{"formula": "SnSiO4", "sg": "I41/amd", "xc": "r2SCAN", "net moment [μB per atom]": 0.00}
{"formula": "MnRh2Se4", "sg": "C2/m", "xc": "r²SCAN+rVV10", "calculated least direct gap [eV]": 0.28}
{"formula": "Rb2AuBr4", "sg": "P2/m", "xc": "r²SCAN+rVV10", "volume [Å³ per atom]": 35.2}
{"formula": "CsMn3FeAs3", "sg": "Pmm2", "xc": "r²SCAN+rVV10", "volume [Å³ per atom]": 22.3}